{"compound": "ordered In₀.₂Ga₀.₈As₀.₅Sb₀.₅", "space_group": "P1, no. 1", "method": "r²SCAN", "theoretical gap between filled and empty levels [eV]": 0.026}
{"compound": "SnSi4C5", "space_group": "R3m", "system": "B substituting for C (site 1 of 5), 20% B", "method": "PBE", "theoretical gap between filled and empty levels [eV]": 0.000}
{"compound": "epsilon-indium monoselenide", "system": "(0001) biaxial strain, ε∥ = +1.5%", "method": "PBE+D3(BJ)", "theoretical gap between filled and empty levels [eV]": 0.041}
{"compound": "PtPdTe₄", "space_group": "P2₁/c, no. 14", "system": "neutral vacancy on the palladium sublattice, 24 atoms per supercell", "method": "rVV10", "theoretical gap between filled and empty levels [eV]": 0.000}
{"compound": "trigonal tellurium", "space_group": "P3₁21, no. 152", "system": "neutral interstitial hydrogen atom, 27 atoms per supercell", "method": "PBEsol", "theoretical gap between filled and empty levels [eV]": 0.000}
{"compound": "In₂AlAsSb₂", "space_group": "P3m1, no. 156", "system": "magnesium atom occupying an indium lattice site (next to 3 As and 1 Sb), 12.5% Mg doping", "method": "PBE", "theoretical gap between filled and empty levels [eV]": 0.000}
{"compound": "zinc germanium nitride", "space_group": "P3m1, no. 156", "system": "bismuth atom occupying a zinc lattice site, 11.1% Bi doping", "method": "RPBE", "theoretical gap between filled and empty levels [eV]": 0.000}
{"compound": "MnNiZn₂Te₄", "space_group": "Pmm2, no. 25", "system": "phosphorus atom occupying a tellurium lattice site (next to 2 Mn and 2 Zn), 25% P-doped, +2% (001) epitaxial strain ({001} in tetragonal indexing)", "method": "r2SCANh", "remark": "doubtful: the moment doesn't fit the electron count, so bands are partly filled on this k-mesh", "theoretical gap between filled and empty levels [eV]": 0.000, "net spin moment of the cell [μB]": 4.667, "largest spin moment on one atom [μB]": 4.101}
{"compound": "ordered Ga₀.₇₅Al₀.₂₅As", "space_group": "P3m1, no. 156", "system": "neutral vacancy on the arsenic sublattice (site 1 of 4), 32 atoms per supercell", "method": "LDA", "remark": "doubtful: the moment doesn't fit the electron count, so bands are partly filled on this k-mesh", "theoretical gap between filled and empty levels [eV]": 0.000}
{"compound": "zinc-blende cadmium(II) oxide", "system": "neutral vacancy on the cadmium sublattice, 32 atoms per supercell", "method": "PBE", "theoretical gap between filled and empty levels [eV]": 0.000}
{"compound": "Pb₃Se₂Te", "space_group": "P3̄m1, no. 164", "system": "-1.5% biaxial epitaxial strain on (0001), i.e. {111} referred to the cubic parent cell", "method": "AM05", "theoretical gap between filled and empty levels [eV]": 0.133}
{"compound": "ordered Ge₀.₃Si₀.₇", "space_group": "Cm, no. 8", "system": "magnesium atom occupying a silicon lattice site (site 2 of 7), on 1 of 21 sublattice sites", "method": "HSEsol", "theoretical gap between filled and empty levels [eV]": 0.000}
{"compound": "Ca₃Cu₈", "space_group": "Im3̄m, no. 229", "system": "cadmium atom occupying a copper lattice site (6-fold site), 6.25% Cd doping", "method": "r²SCAN", "theoretical gap between filled and empty levels [eV]": 0.000}
{"compound": "Ga₃AsSb₂", "space_group": "Cm, no. 8", "method": "PBE", "theoretical gap between filled and empty levels [eV]": 0.000}
{"compound": "BiSb₇", "space_group": "R3m, no. 160", "system": "neutral vacancy on the antimony sublattice (site 2 of 3), 32 atoms per supercell", "method": "LAK", "theoretical gap between filled and empty levels [eV]": 0.000}
{"compound": "TiSi₂O₆", "space_group": "C222, no. 21", "system": "nitrogen atom occupying an oxygen lattice site (next to 2 Si), 4.17% N doping", "method": "HSE06", "theoretical gap between filled and empty levels [eV]": 2.594, "net spin moment of the cell [μB]": 1, "largest spin moment on one atom [μB]": 0.533}
{"compound": "FeSi-type cobalt monosilicide", "system": "zinc atom occupying a silicon lattice site, on 1 of 16 sublattice sites", "method": "PBE", "remark": "doubtful: the moment doesn't fit the electron count, so bands are partly filled on this k-mesh", "theoretical gap between filled and empty levels [eV]": 0.000}
{"compound": "GaInAsSb", "space_group": "Pmm2", "method": "PBEsol+D3", "theoretical gap between filled and empty levels [eV]": 0.000}
{"compound": "Zn₅C₂Te", "space_group": "P31m, no. 157", "system": "neutral tellurium-on-carbon antisite defect, biaxial ε∥ = -2%, (0001) plane in the ordered lattice's basis, cell size 24 atoms", "method": "HSE06", "theoretical gap between filled and empty levels [eV]": 0.000}
{"compound": "alpha-molybdenum ditelluride", "system": "neutral molybdenum-on-tellurium antisite defect, +2% biaxial strain in the (0001) plane, 24-atom supercell", "method": "rev-vdW-DF2", "theoretical gap between filled and empty levels [eV]": 0.000}
{"compound": "Ga₂AlNP₂", "space_group": "Imm2, no. 44", "system": "neutral phosphorus interstitial, 30 atoms per supercell", "method": "mBJ", "theoretical gap between filled and empty levels [eV]": 0.882}
{"compound": "β-Ag2Te", "space_group": "P21/c", "system": "As substituting for Te, 1 in 8", "method": "r²SCAN", "theoretical gap between filled and empty levels [eV]": 0.000}
{"compound": "ordered InAs₀.₅P₀.₅", "space_group": "P4̄m2, no. 115", "method": "PBEsol", "theoretical gap between filled and empty levels [eV]": 0.063}
{"compound": "GaNO4", "space_group": "I-4", "system": "Ge substituting for Ga, 1 in 4", "method": "HSE06@PBE", "theoretical gap between filled and empty levels [eV]": 2.900, "net spin moment of the cell [μB]": 1, "largest spin moment on one atom [μB]": 0.236}
{"compound": "ordered Cd₀.₅Hg₀.₅S₀.₅Se₀.₅", "space_group": "R3m, no. 160", "system": "copper atom occupying a cadmium lattice site, 14.3% Cu doping", "method": "PBE", "theoretical gap between filled and empty levels [eV]": 0.000}
{"compound": "Sn2GeSe6", "space_group": "P-31m", "system": "neutral Sn-on-Se antisite, 27-atom cell", "method": "r2SCAN+D3(BJ)", "theoretical gap between filled and empty levels [eV]": 0.000}
{"compound": "ZnCr2O4", "space_group": "I41/amd", "system": "N substituting for O, 1 in 16", "method": "PBE0", "theoretical gap between filled and empty levels [eV]": 2.584, "net spin moment of the cell [μB]": 1, "largest spin moment on one atom [μB]": 2.922}
{"compound": "mercuric telluride", "space_group": "P3₂21, no. 154", "system": "gallium atom occupying a mercury lattice site, on 1 of 12 sublattice sites", "method": "PBE+D3", "theoretical gap between filled and empty levels [eV]": 0.000}
{"compound": "Bi₂InSbTe₆", "system": "neutral vacancy on the tellurium sublattice (site 5 of 6) in a sheet, 20 atoms per supercell", "method": "PBE", "theoretical gap between filled and empty levels [eV]": 0.000}
{"compound": "Ga₂AlAs₃", "space_group": "Cm, no. 8", "system": "neutral gallium-on-aluminum antisite defect, 30 atoms per supercell", "method": "LDA", "theoretical gap between filled and empty levels [eV]": 0.332}
{"compound": "ordered Ga₀.₅In₀.₅N", "space_group": "P3m1, no. 156", "system": "oxygen atom occupying a nitrogen lattice site (next to 1 Ga and 3 In), 25% O doping", "method": "PBE", "theoretical gap between filled and empty levels [eV]": 0.000}
{"compound": "Ge3Si4", "space_group": "Cm", "system": "neutral Si vacancy (site 5 of 8), 42-atom cell", "method": "LDA", "theoretical gap between filled and empty levels [eV]": 0.000}